First-principles data

* Pd$_{5}$Zn$_{3}$ in Cmmm, (010) plane strained biaxially by -3%: OFR2 electronic density of states near the Fermi level (within about 0.2 eV) 0.339 states/eV per atom
* GaPtV$_{6}$ in Pm-3: DFT (LDA) electronic density of states near the Fermi level (within about 0.2 eV) 1.509 states/eV per atom
* S$_{4}$Se$_{4}$TaW$_{3}$ in Imm2, (010) plane strained biaxially by -0.8%: GFN1-xTB (tight binding) electronic density of states near the Fermi level (within about 0.4 eV) 0.455 states/eV per atom
* AsCdInS in R3m: hybrid DFT (HSE06) electron effective mass m* 0.08 m_e
* SnGeSe2 in C2/m, +2% uniaxial strain along [0001]: DFT (r2SCAN) V/N 25 Å3/atom
* C$_{4}$MoSiTi$_{2}$ in P3m1: DFT-PBEsol electronic density of states near the Fermi level (within about 0.4 eV) 0.394 states/eV per atom
* AuRhTa in I4mm, (001) plane strained biaxially by -3.6%: MVS electronic density of states near the Fermi level (within about 0.2 eV) 0.582 states/eV per atom, average band velocity magnitude at E$_{F}$ 3.869 10⁵ m/s
* C6H8Br2N2Ni in P2/c: r2SCAN+rVV10 ⟨d⟩ from the Br site to its 3 NNs 2.440 Å
* Bi$_{3}$SbSeTe$_{5}$ in R3m, (0001) plane strained biaxially by +2%: HSE06+D3 computed minimum direct energy gap 0.639 eV, ΔE vs. the undeformed cell 5.865 meV/atom, mean in-plane stress σ$_{∥}$ (positive = tensile) 1.402 GPa
* Al$_{10}$MgO$_{16}$ in R3m: hybrid DFT (HSE06) lattice parameter a 5.655 Å, c 27.10 Å, ρ 3.651 g cm⁻³, mean nearest-neighbour (NN) spacing 1.814 Å, shortest Al–neighbor distance in the first coordination shell 1.747 Å, maximum first-shell Al–neighbour separation r$_{max}$ 2.010 Å
* AsGaHRb in P6$_{3}$mc: MACE-MPA-0+D3(BJ) (machine-learned potential) bulk modulus B 33 GPa
* 1T-hafnium ditelluride, +3.6% shear deformation between [11-20] and [0001]: rev-vdW-DF2 electronic density of states near the Fermi level (within about 0.2 eV) 0.292 states/eV per atom, average band velocity magnitude at E$_{F}$ 4.589 10⁵ m/s, ΔE vs. the undeformed cell 2.018 meV/atom, shearing stress (τ) 0.608 GPa